Simulation summary

Compound & Space group & Case & Theory & Remark & Work function Φ [eV] \\
\hline
orthorhombic FeZn$_2$(001) surface & Cmcm & d$_{slab}$ = 10.5 Å & HSE06 & - & 4.6 \\
CoCuInBi & Pmc21 & (010) surface, 5.5 Å film & HISS & doubtful & 4.4 \\
tetragonal NiCu$_3$(110) surface & P4/mmm & d$_{slab}$ = 7.1 Å & r2SCAN & - & 4.7 \\
tetragonal BaMg$_2$AuSi(100) surface & I4mm & d$_{slab}$ = 9.1 Å & PBEsol & - & 3.3 \\
CuZnTe2 & P3m1 & (11-20) surface, 4.1 Å film & HSEsol & - & 5.8 \\
orthorhombic SrAgAl$_2$Si(010) surface & Imm2 & d$_{slab}$ = 8.8 Å & v2-sregTM & - & 3.7 \\
tetragonal TiNb(110) surface & P4/nmm & d$_{slab}$ = 9.2 Å & r2SCAN & - & 4.6 \\
Mn4GaAl & Cmmm & (100) surface, 3.9 Å film & HSE06 & - & 4.5 \\
BaIrIn2 & Cmcm & (001) surface, 4.0 Å film & HSE06 & - & 3.2 \\
rhombohedral Ca$_4$Ag$_2$InGa(11$\bar{2}$0) surface & R$\bar{3}$m & d$_{slab}$ = 7.8 Å & LDA & - & 2.9 \\
tetragonal Ni$_2$CuAl(100) surface & I4/mmm & d$_{slab}$ = 9.3 Å & PBEsol & - & 4.7 \\
Mg$_2$Pd$_2$Ga$_3$ & - & slab cut parallel to the (001) plane, film thickness ~12 Å, plane indexed on the ordered lattice, In replacing the outermost Ga atoms & HSE12s & - & 3.9 \\
GaSb & - & slab cut parallel to the (100) plane, ~14 Å thick, outermost Sb replaced by P & vdW-DF3-opt1 & doubtful & 4.6 \\
cubic WCr(110) surface & Pm$\bar{3}$m & d$_{slab}$ = 10.6 Å & PBEsol & - & 4.9 \\
Zr4ZnSb & P4/mcc & (101) surface, 6.5 Å film & r2SCAN & - & 3.6 \\
hexagonal TiAuAl(11$\bar{2}$0) surface & P6$_3$/mmc & d$_{slab}$ = 6.6 Å & HSE12s & - & 4.7 \\
rhombohedral V$_3$W$_3$Ge$_2$(10$\bar{1}$0) surface & R32 & d$_{slab}$ = 3.9 Å & vdW-DF3-opt2 & - & 4.5 \\
Hf4Se & I-42d & (100) surface, 16.5 Å film & PBEsol & - & 3.3 \\
cubic SnCoGe(110) surface & F$\bar{4}$3m & d$_{slab}$ = 14.5 Å & HSEsol & - & 4.7 \\
tetragonal NbNi$_2$Al(110) surface & P4/mmm & d$_{slab}$ = 13.7 Å & HSE06 & - & 4.4 \\
tetragonal Pd$_2$Au$_2$Bi(100) surface & P4/mbm & d$_{slab}$ = 3.6 Å & r2SCAN+SOC & - & 4.7 \\
YbPdBi & F-43m & (110) surface, 11.7 Å film & r2SCAN & - & 3.8 \\
orthorhombic SrMg$_2$Ag(001) surface & Cmcm & d$_{slab}$ = 12.6 Å & HSE06 & - & 3.3 \\
AuAgCuIn3 & C2/m & (110) surface, 14.1 Å film & GAM & - & 4.0 \\
hexagonal Fe$_3$Sn(10$\bar{1}$0) surface & P6$_3$/mmc & d$_{slab}$ = 9.3 Å & HSE06 & doubtful & 4.4 \\
tetragonal Ca$_2$YAg(110) surface & P4mm & d$_{slab}$ = 7.7 Å & HSE06 & - & 2.9 \\
Y2PdGa & Fm-3m & (110) surface, 12.4 Å film & HSE06 & - & 3.5 \\
TaCuZn$_2$ & - & slab cut parallel to the (110) plane, ca. 8 Å thick & PBEsol & - & 4.4 \\
Ti5Ge & Cmmm & (100) surface, 7.8 Å film & HISS & - & 3.8 \\
SrCo2Ga2 & P4/nmm & (100) surface, 4.2 Å film & r2SCAN & doubtful & 2.7 \\
Zr3Zn4In2 & C2/m & (010) surface, 6.6 Å film & HSE06 & - & 4.4 \\
Hf$_3$ZrS$_2$Se$_6$ & - & neutral vacant Hf site (site 1 of 3) in a sheet, 36-site supercell & HSE06 & doubtful: the cell, or its vacuum, may be too small for this result & 6.4 \\